Simulation summary

Al1 Ta1 in Fd3̄m
functional: r2SCAN+rVV10
calculated density: 10.47 g/cm³
cohesive energy of the solid: 6.03 eV/atom
total density of states (TDOS) at EF: 0.718 per eV per atom

TiTaCr in P3m1
functional: DFT-r2SCAN
calculated density: 9.81 g/cm³
energy relative to the most stable decomposition products: 72 meV/atom
cohesive energy of the solid: 5.31 eV/atom
total density of states (TDOS) at EF: 0.83 per eV per atom

CaNF in C2/m
functional: DFT-r2SCAN
calculated density: 3.06 g/cm³
energy relative to the most stable decomposition products: 7 meV/atom
cohesive energy of the solid: 5.02 eV/atom
total density of states (TDOS) at EF: 0.02 per eV per atom

Ba2 Mn2 O5 in C2
functional: DFT-r2SCAN
calculated density: 5.97 g/cm³
energy relative to the most stable decomposition products: 15 meV/atom
cohesive energy of the solid: 5.32 eV/atom

ZnGaN2 in P3m1, no spin
functional: DFT-r2SCAN
calculated density: 5.50 g/cm³
cohesive energy of the solid: 3.75 eV/atom
total density of states (TDOS) at EF: 0.088 per eV per atom

Cu2 O5 Sn2 in P1
functional: r2SCAN+rVV10
calculated density: 6.88 g/cm³
energy relative to the most stable decomposition products: 57 meV/atom
cohesive energy of the solid: 4.69 eV/atom
total density of states (TDOS) at EF: 0.05 per eV per atom

Ge1 Li2 S4 Yb1 in I4̄2m
functional: r2SCAN+rVV10
calculated density: 4.20 g/cm³
energy relative to the most stable decomposition products: 55 meV/atom
cohesive energy of the solid: 4.10 eV/atom

MnZn2As2 in Ibam
functional: DFT-r2SCAN
calculated density: 5.45 g/cm³
energy relative to the most stable decomposition products: 51 meV/atom
cohesive energy of the solid: 2.62 eV/atom

Fe3 La2 Sn5 in P1̄
functional: DFT-r2SCAN
calculated density: 7.29 g/cm³
total density of states (TDOS) at EF: 0.49 per eV per atom

Be1 Cd2 O3 in P2₁
functional: DFT-r2SCAN
calculated density: 6.99 g/cm³
energy relative to the most stable decomposition products: 51 meV/atom
cohesive energy of the solid: 4.19 eV/atom

Be3 H15 Li18 Rh4 in I4mm
functional: DFT-r2SCAN
calculated density: 2.63 g/cm³
energy relative to the most stable decomposition products: 27 meV/atom
cohesive energy of the solid: 2.85 eV/atom
total density of states (TDOS) at EF: 0.18 per eV per atom

MgNi7Co2O8(BO3)2 in P2/m
functional: DFT-HSE06
calculated density: 5.49 g/cm³
energy relative to the most stable decomposition products: 58 meV/atom

In1 La1 Se3 in Pnma
functional: r2SCAN+rVV10
calculated density: 6.54 g/cm³
energy relative to the most stable decomposition products: 13 meV/atom
cohesive energy of the solid: 4.51 eV/atom
experiment: In1 La1 Se3 (hexagonal): density = 5.78 g/cm³ (directly measured density, not X-ray)

Cu1 O6 Sc2 Te1 in Pbcm
functional: r2SCAN+rVV10
calculated density: 5.10 g/cm³
energy relative to the most stable decomposition products: 125 meV/atom
cohesive energy of the solid: 5.58 eV/atom

Al2Sn2O5 in P-1
functional: r2SCAN+rVV10
calculated density: 5.01 g/cm³
energy relative to the most stable decomposition products: 81 meV/atom
cohesive energy of the solid: 5.63 eV/atom

BiVO4 in P21/c
functional: DFT-r2SCAN
calculated density: 6.98 g/cm³
energy relative to the most stable decomposition products: 56 meV/atom
cohesive energy of the solid: 5.11 eV/atom
experiment: BiVO4 (pucherite, Pbcn): density = 6.57 g/cm³

Y2In3N5 in Cmc21
functional: DFT-r2SCAN
calculated density: 6.40 g/cm³
energy relative to the most stable decomposition products: 85 meV/atom
cohesive energy of the solid: 4.70 eV/atom

Cr1 Sb1 Ti5 V1 in Pmm2
functional: DFT-r2SCAN
calculated density: 5.72 g/cm³
energy relative to the most stable decomposition products: 81 meV/atom
cohesive energy of the solid: 4.41 eV/atom
total density of states (TDOS) at EF: 0.90 per eV per atom

Ag3 As5 Ru2 in Cm
functional: r2SCAN+rVV10
calculated density: 8.64 g/cm³
energy relative to the most stable decomposition products: 59 meV/atom
cohesive energy of the solid: 4.04 eV/atom
total density of states (TDOS) at EF: 0.16 per eV per atom

Ga3 La3 Th4 in P4bm
functional: DFT-r2SCAN
calculated density: 8.79 g/cm³
energy relative to the most stable decomposition products: 74 meV/atom
cohesive energy of the solid: 4.75 eV/atom
total density of states (TDOS) at EF: 0.95 per eV per atom

Al2 Si2 Zn1 in Pmm2
functional: DFT-r2SCAN
calculated density: 3.36 g/cm³
energy relative to the most stable decomposition products: 33 meV/atom
cohesive energy of the solid: 3.57 eV/atom
total density of states (TDOS) at EF: 0.20 per eV per atom

thiospinel MgTi₂S₄
functional: DFT-r2SCAN
calculated density: 2.97 g/cm³
energy relative to the most stable decomposition products: 66 meV/atom
cohesive energy of the solid: 4.86 eV/atom
total density of states (TDOS) at EF: 0.59 per eV per atom

Au1 Fe1 Se3 Zn1 in Cm
functional: r2SCAN+rVV10
calculated density: 6.62 g/cm³
energy relative to the most stable decomposition products: 97 meV/atom
cohesive energy of the solid: 3.44 eV/atom

Al1 Ge5 in Cmcm
functional: DFT-r2SCAN
calculated density: 4.88 g/cm³
energy relative to the most stable decomposition products: 19 meV/atom
cohesive energy of the solid: 3.81 eV/atom
total density of states (TDOS) at EF: 0.09 per eV per atom

I7 Sc1 Te1 in P1̄
functional: DFT-r2SCAN
calculated density: 4.55 g/cm³
energy relative to the most stable decomposition products: 4 meV/atom
cohesive energy of the solid: 2.40 eV/atom

Ba2 Cu1 Mn3 Sb3 Te1 in P4/nmm
functional: DFT-r2SCAN
calculated density: 5.99 g/cm³
energy relative to the most stable decomposition products: 83 meV/atom
cohesive energy of the solid: 3.52 eV/atom

Pd6B in C2/c
functional: DFT-r2SCAN
calculated density: 10.99 g/cm³
energy relative to the most stable decomposition products: -5 meV/atom
cohesive energy of the solid: 4.60 eV/atom
total density of states (TDOS) at EF: 0.55 per eV per atom

Cr2 Si2 Sm1 in I4/mmm
functional: DFT-PBEsol
calculated density: 6.36 g/cm³
energy relative to the most stable decomposition products: 122 meV/atom
total density of states (TDOS) at EF: 0.31 per eV per atom

Be1 Mn3 Nb3 P1 Si1 in P6̄
functional: DFT-r2SCAN
calculated density: 6.83 g/cm³
cohesive energy of the solid: 5.09 eV/atom
total density of states (TDOS) at EF: 0.585 per eV per atom

Al3 Sb3 Si4 in P3
functional: r2SCAN+rVV10
calculated density: 3.63 g/cm³
energy relative to the most stable decomposition products: 54 meV/atom
cohesive energy of the solid: 3.98 eV/atom

B8 Nb3 Sc1 in P6/mmm
functional: DFT-r2SCAN
calculated density: 6.09 g/cm³
energy relative to the most stable decomposition products: 4 meV/atom
cohesive energy of the solid: 6.94 eV/atom
total density of states (TDOS) at EF: 0.25 per eV per atom

Ba2Cu2Se3 in R-3m
functional: DFT-r2SCAN
calculated density: 5.76 g/cm³
energy relative to the most stable decomposition products: 110 meV/atom
cohesive energy of the solid: 4.10 eV/atom